Y3Cu2Ga7 in C2/m, no. 12, neutral Vac(Ga) (7-fold site), calculated in a cell of 36 atoms
functional: HSE06
density of states within about 0.4 eV of the Fermi level: 0.320 states/eV per atom

Ta3Ga2N in P4132, no. 213
functional: PBEsol
remark: doubtful: the average over energy may be far from the value at the Fermi level itself, and can even change the other way
density of states within about 0.4 eV of the Fermi level: 0.410 states/eV per atom

Zn3PbSe4 in Pm-3m, no. 221
functional: EV93
density of states within about 0.4 eV of the Fermi level: 0.164 states/eV per atom

TiIrP in Pnma, no. 62, neutral Ti(Ir), calculated in a cell of 24 atoms
functional: HSE06
density of states within about 0.4 eV of the Fermi level: 0.333 states/eV per atom

Pt3AgCu8 in Pmmm, no. 47, Au(Cu) (site 4 of 5), on 1 of 32 sublattice sites
functional: r²SCAN+SOC
density of states within about 0.4 eV of the Fermi level: 0.437 states/eV per atom

InVCGe, sheet
functional: r²SCAN
density of states within about 0.4 eV of the Fermi level: 0.513 states/eV per atom

Y3NiAl3 in P-1, no. 2, neutral Ni(i), calculated in a cell of 28 atoms
functional: PBEsol
remark: doubtful: it relaxed to a cell whose proportions differ from the given one's by over 8%
density of states within about 0.4 eV of the Fermi level: 0.809 states/eV per atom

Ba2PtCuSb2 in P-6m2, no. 187
functional: PBEsol
remark: doubtful
density of states within about 0.4 eV of the Fermi level: 0.390 states/eV per atom

Pt5SiBi in P4/mmm, no. 123
functional: r²SCAN
remark: doubtful: the average over energy may be far from the value at the Fermi level itself, and can even change the other way
density of states within about 0.4 eV of the Fermi level: 0.420 states/eV per atom

YbMgGe in Pnma, no. 62
functional: HSEsol
density of states within about 0.4 eV of the Fermi level: 0.105 states/eV per atom

Y2MnNi4P3 in P-4m2, neutral Ni vacancy (site 2 of 3), 40-atom cell
functional: PBEsol
density of states within about 0.4 eV of the Fermi level: 0.605 states/eV per atom
spin polarisation near the Fermi level: 8.01 %
net spin moment of the cell: 13.91 μB
largest spin moment on one atom: 3.026 μB

β-niobium subcarbide in P-31m, no. 162, B(C) (site 1 of 2), 16.7% B substitution
functional: r²SCAN
density of states within about 0.4 eV of the Fermi level: 0.503 states/eV per atom

Hf3Zr3IrSb2 in P31m, no. 157
functional: r²SCAN+SOC
density of states within about 0.4 eV of the Fermi level: 0.675 states/eV per atom

Ir7Rh3 in P-1, Pt substituting for Rh (next to 12 Ir), 1 in 9
functional: HSEsol
density of states within about 0.4 eV of the Fermi level: 0.764 states/eV per atom

BaIr4Ge6 in I-42m, no. 121, neutral Vac(Ge) (site 1 of 2), calculated in a cell of 33 atoms
functional: r²SCAN
density of states within about 0.4 eV of the Fermi level: 0.261 states/eV per atom

Ag2SnGeTe4 in Fmm2, no. 42, neutral Ag(Ge), calculated in a cell of 32 atoms
functional: HSE06
density of states within about 0.4 eV of the Fermi level: 0.217 states/eV per atom